{"formula": "orthorhombic O8 W3", "sg": "Pbam", "xc": "rev-vdW-DF2", "nearest-neighbor O-O distance [angstrom]": 2.359, "minimum O-W distance [angstrom]": 1.823, "nearest-neighbor W-W distance [angstrom]": 3.287}
{"formula": "Al1 N1", "case": "complex of the Al vacancy and a substitutional O impurity at the N site, charge +1, spin 3/2, about Cs symmetry, nucleus: N with 3 Al at 1.88 to 1.90 Å, with the most spin, mean of 3 alike", "xc": "hybrid DFT (HSE06)", "remark": "a state with opposed spins is lower; the ground state is unsure", "¹⁴N HFC principal value Aii (lowest in magnitude) [MHz]": -3.98, "¹⁴N A-tensor eigenvalue of intermediate magnitude [MHz]": -4.06, "principal ¹⁴N hyperfine coupling constant of largest magnitude [MHz]": 33.9, "core-polarization contribution to the ¹⁴N isotropic hyperfine coupling constant [MHz]": -12.5}
{"formula": "Ti(CH3)Cl2/γ-TiAl(110) (Al-terminated)", "xc": "rev-vdW-DF2", "r_max(Ti–Cl), adsorbate-internal bonds [angstrom]": 2.46}
{"formula": "TiN(111), with a full layer of O in the places of the next N, after adsorbing 12.9 F per nm²", "case": "reaction F(g) → F(surface), 0.93 nm^2 surface supercell", "xc": "RPBE//r2SCAN+rVV10", "remark": "not checked against measurements; a rebuilt layer, which a real surface needn't reach", "coverage-averaged reaction energy, 0 → this coverage [eV]": -4.23}
{"formula": "the gas-phase reaction TaF5(SMe2) → TaF5 + Me2S", "xc": "a collision-limit estimate on ωB97M-V//PBE0-D3(BJ)", "remark": "not checked against measurements", "upper-bound log10 k(p→∞) at 200 °C, with k in s⁻¹": 7.3, "upper-bound log10 k(p→∞) at 300 °C, with k in s⁻¹": 9.1, "upper-bound log10 k(p→∞) at 400 °C, with k in s⁻¹": 10.4}
{"formula": "(100) surface of β-ZrF4 with one ZrF4 unit added", "case": "reaction Zr(Me2amd)2* + 2 F* → ZrF2(Me2amd)2(g) (Me2amd = N,N'-dimethylacetamidinate) at the added Zr atom (originally bonded to 6 F), 1.54 nm^2 surface supercell", "xc": "rev-vdW-DF2//r2SCAN+rVV10", "remark": "not checked against measurements", "energy required for desorption of the etch product [eV]": 2.39}
{"formula": "SiO2 on the polar faces of 4H-SiC (model 3)", "case": "O atom (bonded to 2 Si at 1.57 to 1.58 Å with an angle of 156°; 3.8 Å from the defect's centre; 2.8 Å into the amorphous SiO2 from the interface at the Si face (0001) of 4H-SiC) at a Si dangling bond (backed by three C) with added F (charge 0; 0.1 Å into the amorphous SiO2 from the interface at the Si face (0001) of 4H-SiC) in a stack", "xc": "HSE06 ΔSCF", "remark": "atoms' shifts narrowly missed their lab check; one small model of the interface", "O 1s XPS peak shift toward higher binding energy from the average position inside the amorphous SiO2 before the defect is introduced [eV]": -0.54}
{"formula": "amorphous SiO2 with 4.1 OH per nm²", "case": "Mo atom (in a molecule with no bond to the surface; bonded to 4 N) of intact adsorbed Mo(NMe2)4, coverage 0.69 per nm²", "xc": "PBEsol ΔSCF on r2SCAN+rVV10 geometries", "remark": "not checked against measurements; one small patch, and a learned potential made the glass; the surface is metastable, as it has a lower form; at best metastable, as a reacted form is lower; less sure for a transition metal in a compound", "core-level Mo 3d5/2 binding-energy shift (relative to Mo bonded to 4 N in gaseous Mo(NMe2)4) [eV]": 0.64}
{"formula": "amorphous Si3N4 with 4.3 F and 4.3 NH per nm²", "case": "band of the Si-F stretch of F bonded to Si (mixed with the Si-N stretch of NH bonded to two Si; motion of the slab's own bonds; the higher in wavenumber of 2 such; 2 modes per cell), supercell cross-section 1.2 nm²", "xc": "DFT-PBEsol", "remark": "not checked against measurements; one small patch, and a learned potential made the glass; rough, from few k-points", "in-plane IR intensity per cell (x + y) [km/mol]": 520}
{"formula": "IrH(PF3)(ads) → IrH(ads) + PF3(ads) on IrSi(011) with Si termination, axes b < a < c", "xc": "rev-vdW-DF2", "remark": "this method missed its lab check; a much lower path may exist; only an estimate, as no saddle converged", "reaction barrier measured from the adsorbed reactant [eV]": 1.95}
{"formula": "the transition state of the gas-phase abstraction NbF5 + SiH3 → NbF4 + SiH3F", "case": "doublet path", "xc": "ωB97X-D3(BJ)", "modulus of the imaginary frequency ω‡ [cm-1]": 144, "r(Nb–Si) for the extra bond linking the two reactants [angstrom]": 2.82, "MBO(Nb–Si) for the additional bond between reactants 1 and 2": 0.48, "Σq_Hirshfeld (atoms of reactant 1) [e]": -0.16, "net spin population (α − β) on the first reactant moiety": 0.49}
{"formula": "H-covered Si(001)-(2×1) with unrebonded SB step edges, apart from the reacting sites", "case": "reaction GeH4(g) → GeH3* + H* (dissociative adsorption) at two neighbouring atoms of a step's edge (bare Si and bare Si), periodic surface cell, 4.73 nm²", "xc": "RPBE//r2SCAN+rVV10", "remark": "not checked against measurements", "precursor-state adsorption energy before reaction (negative = bound) [eV]": 0.19, "energy change on going from the separated reactants to the product [eV]": -1.80}
{"formula": "reaction Ir(EtCp)(cod)* → Ir(cyclo[C(CHCH3)CHCHCHCH])(cod)* + H* on Ir(111) precovered with 0.6 (EtCp) per nm²", "case": "1.61 nm² cell, cod: 1,5-cyclooctadiene", "xc": "harmonic transition-state theory on RPBE//rev-vdW-DF2", "remark": "any barrier to entering the layer is left out; may be too fast, as any rise to the separated fragments isn't counted", "log10 of the reactive uptake coefficient at 300 °C, excluding site blocking by the layer": -19.3}
{"formula": "tetragonal Co2 Sc1 Si2", "sg": "I4/mmm", "xc": "r2SCAN + Boltzmann transport", "remark": "this method missed its lab check", "ρph along the a axis at 373 K [uOhm cm]": 24.8, "ρc(373 K), phonon-limited [uOhm cm]": 11.9, "ρph,avg at 373 K (average over directions) [uOhm cm]": 18.2}
{"formula": "the aqueous oxidation of the Si-Si bond of SiH(SiH3)(OH)-SiH3 (a cluster model of silicon) by HO2⁻", "case": "3 further explicit waters, etchant at 1 mol/L, multistep oxidation", "xc": "ωB97M-V/C-PCM//B3LYP-D4", "remark": "this method missed its lab check", "relative Gibbs energy of the pre-reactive complex (25 °C, separated reactants as zero) [kJ/mol]": -18.7, "ΔG_TS1 relative to the sum of the isolated reactants (Si–O bond making, T = 25 °C) [kJ/mol]": 8.2, "relative Gibbs energy of the intermediate adduct (25 °C, separated reactants taken as zero) [kJ/mol]": -10.3, "second transition-state free energy at 25 °C for silicon–oxygen bond formation with hydrogen transfer and cleavage of the Si–Si and O–O bonds, referenced to infinitely separated reactants [kJ/mol]": 5.2, "product-complex free energy at 25 °C, referenced to the free reactants [kJ/mol]": -548.9}
{"formula": "low-density a-InGaZnO4 (ρ = 5.53 g/cm³)", "case": "O atom (bonded to 2 In and 2 Zn; 2.95 Å from the defect) at interstitial H (charge -1; as H on metal; nearest metals In at 1.9 Å, In at 2.0 Å, In at 3.6 Å, In at 3.7 Å and In at 3.7 Å)", "xc": "LAK on r2SCAN geometries", "remark": "such values missed their lab check; a learned potential made the glass; usually not the lowest form at this charge", "oxygen-17 quadrupolar coupling C_Q [MHz]": 2.68}
{"formula": "m-phase Hf0.5Zr0.5O2 (P21/c), Y dopant at 6.25% of cation sites, O vacancies at 1.56% (charge-compensating) and 3.12% (uncompensated) of O sites", "case": "σ = 0, single SQS configuration, Hf15Zr15Y2O61", "xc": "DFT-PBEsol", "remark": "not checked against measurements; only r2SCAN+rVV10 found the lowest electronic state", "theoretical E_gap (counting any defect levels) [eV]": 0.58}
{"formula": "Mo", "case": "complex of a single vacancy and vanadium at a substitutional site, in the most stable geometry along its diffusion pathway", "xc": "RPBE", "remark": "a rival form or path lies close; the same calculation in PBEsol missed its lab check", "algebraically smallest eigenvalue of Pij, the elastic dipole tensor (positive if the crystal expands) [eV]": -12.3, "middle principal value of the elastic dipole tensor Pij (positive = expands the crystal) [eV]": -12.3, "largest eigenvalue of the defect force-dipole tensor (positive when the defect expands the lattice) [eV]": -11.9}
{"formula": "B-Nb2O5", "sg": "C2/c", "case": "interstitial B", "xc": "r2SCAN with HSE06 band edges + a polaron self-interaction correction", "remark": "a lower state may be missing; the host's gap is unsure", "trap level Et − Ev (3+/2+) [eV]": 3.33, "trap depth Ec − Et (3+/2+) [eV]": 0.73}
{"formula": "AlB2-type ScB2", "case": "r2SCAN lattice parameters and atomic positions", "xc": "LAK", "mean Fermi velocity vF [×10⁵ m/s]": 6.85}
{"formula": "CH2⁺ + N + 2e⁻ channel in electron ionization of gaseous H2CN", "case": "parent molecule: methaniminyl radical", "xc": "PBE0-D3(BJ)//ωB97X-D3(BJ)", "remark": "not checked against measurements", "reaction threshold energy from thermochemistry at 0 K [eV]": 16.91}
{"formula": "elementary step CH2N* → HCN* + H* on Si-terminated MoSi2(10-11) (hexagonal phase)", "xc": "r2SCAN+rVV10//rev-vdW-DF2", "remark": "the same calculation in rev-vdW-DF2 missed its lab check", "reaction barrier measured from the adsorbed reactant [eV]": 0.82}
{"formula": "monoclinic HfO2", "sg": "P21/c", "case": "interstitial F next to interstitial H, charge 0, C1 symmetry, local vibrational mode: the 2nd highest of 2, a bend or wag of H across its bond to O", "xc": "DFT (r2SCAN)", "harmonic frequency [cm-1]": 915, "ω_harm (¹⁶O→¹⁸O, one O at 0.97 Å from defect H) [cm-1]": 910}
{"formula": "wurtzite-structure AlN with 16.7% of its cation sites occupied by B", "case": "σ = 0, single SQS configuration, Al40B8N48", "xc": "HSE06 on r2SCAN+rVV10 geometries", "remark": "this method missed its lab check", "theoretical E_gap (counting any defect levels) [eV]": 5.76}
{"formula": "tetragonal B2 Mo2 Ta1", "sg": "P4/mbm", "case": "r2SCAN lattice parameters and atomic positions", "xc": "r2SCAN + spin-orbit coupling + Boltzmann transport with a constant relaxation time", "remark": "the same calculation in r2SCAN missed its lab check on Hall coefficients for a constant mean free path", "ordinary low-field Hall coefficient RH for B ∥ a at 295 K (negative for electrons) [×10⁻¹⁰ m³/C]": -4.21, "low-field ordinary RH (295 K, H ∥ c) [×10⁻¹⁰ m³/C]": -4.32, "orientation-averaged normal Hall coefficient at 295 K (low field, negative for n-type conduction) [×10⁻¹⁰ m³/C]": -4.25}
{"formula": "polar orthorhombic (Pca21) ZrO2 with Dy on 6.25% of the cation sites and compensating vacancies on 1.56% of the O sites", "case": "cell and ions relaxed to zero stress, single Zr30Dy2O63 SQS cell, single-domain state, 1 along the long axis, 3 along P measured from the fluorite phase", "xc": "DFT (LDA)", "remark": "not checked against measurements", "elastic tensor component C11 [GPa]": 380, "elastic tensor component C22 [GPa]": 380, "elastic tensor component C33 [GPa]": 368, "elastic tensor component C23 [GPa]": 132, "elastic tensor component C13 [GPa]": 130, "elastic tensor component C12 [GPa]": 163}
{"formula": "non-crystalline Al2O3", "case": "one H2O molecule, lowest-energy site in one cell, centered 2.35 Å from the nearest atom of the pristine glass, shortest contact H–O 1.59 Å", "xc": "r2SCAN on r2SCAN+rVV10 geometries", "remark": "not checked against measurements; a learned potential made the glass; bonds of the glass change; for the intact gas, which may also react with the glass", "solution energy (relative to the free gas, negative if bound) [eV]": -0.63}
{"formula": "TaCl5 on the Al-terminated (110) surface of Al3Ta", "xc": "optB88-vdW//rev-vdW-DF2", "remark": "the same calculation in rev-vdW-DF2 missed its lab check on binding energies", "ΔG of adsorption at 200 °C and a pressure of 10 Pa, harmonic adsorbate model [eV]": -0.96, "ΔG of adsorption at 300 °C and a pressure of 10 Pa, harmonic adsorbate model [eV]": -0.69, "ΔG of adsorption at 400 °C and a pressure of 10 Pa, harmonic adsorbate model [eV]": -0.42}
{"formula": "amorphous mixed oxide of indium, gallium and zinc in the atomic proportions 2:1:2", "case": "O atom (bonded to 3 In and 1 Zn; 2.68 Å from the defect) at interstitial H (charge -1; as H on metal; nearest metals In at 1.9 Å, In at 2.0 Å, Zn at 3.1 Å, Zn at 3.2 Å and In at 3.3 Å)", "xc": "HSE06 on r2SCAN geometries", "remark": "such values missed their lab check; a learned potential made the glass; the structure isn't a minimum in HSE06; usually not the lowest form at this charge", "oxygen-17 quadrupolar coupling C_Q [MHz]": 4.10}
{"formula": "non-crystalline Si2N2O", "case": "one H2 molecule, bottleneck of one cell, ring atoms: 5 Si and 5 N, center to nearest atom of unperturbed glass: 2.09 Å, shortest contact: 2.21 Å for H–O", "xc": "rev-vdW-DF2 on r2SCAN+rVV10 geometries", "remark": "not checked against measurements; a learned potential made the glass", "gas permeation barrier, taken as the maximum insertion energy along the easiest path through the glass with respect to the free gas [eV]": 1.10, "diffusion energy barrier ΔE_diff (top of the easiest pathway through the glass, with the lowest-energy site as zero) [eV]": 1.08}
{"formula": "the product complex of the gas-phase reaction Al(CH3CH(CH3)O)(CH3)2 + SiH(NH2)3 → AlH(CH3CH(CH3)O)(CH3) + Si(CH3)(NH2)3", "case": "singlet; second reactant: a molecular model of a hydride on nitride; surface modeled: silicon nitride", "xc": "ωB97X-D3(BJ)", "Si–C separation for the bond created by the reaction [angstrom]": 1.85, "Si-C Mayer bond order (bond formed by the reaction)": 1.18}
{"formula": "rutile TiO2", "case": "(101) film at -3% biaxial strain, space group P21/c, the ideal rutile cell's axes", "xc": "PBEsol on r2SCAN+rVV10 geometries", "remark": "this method missed its lab check", "a-axis high-frequency permittivity ε∞": 7.66, "high-frequency dielectric constant along b": 7.51, "c-axis electronic dielectric constant": 8.69}